According to r²SCAN on r²SCAN+rVV10 geometries, an O atom (in C2H6GaO3; bonded to O and C) of the adsorbed product of the step O-GaMe2* + O3 → O-GaMe(CH2-OOOH)* (earlier: GaMe3 binds at O-H and loses Me as CH4) on (101) face of alpha-cristobalite SiO2 carrying 4.9 hydroxyls per square nanometre as single silanols (θ = 0.61 nm⁻²) (remark: the product may have lower forms) has a ground-state Bader charge of O of -0.53 e, a Bader charge of O with the core hole (hole charge included) of -0.29 e and an adsorbate Bader electron gain in the core-hole state (overstates charge transfer) of 0.12.